formula; space group; theory; result
ScZrIr2; P4/mmm; OFR2; calculated E_gap 0.0 eV
YAlPAs; R3m; r2SCAN+D3(BJ)-ATM; "wavenumber of the lowest-lying optical phonon at the Brillouin zone centre (negative if imaginary) -26.64 1/cm; average high-frequency dielectric constant 7.922; zero-frequency electronic refractive index (directional average) 2.815"
tetragonal Sc₃In₂Al; P4/mmm; PET-MAD-S 1.6 (machine-learned potential); volume 21 Å^3/atom
tetragonal Pt₅Ag₄; I4/mmm; HISS; calculated E_gap 0.0 eV